| Crystal | Symmetry | Method | Calculated bandgap [eV] |
|---|---|---|---|
| Hg6Si2O7 | C2/m, monoclinic | HSEsol | 2.12 |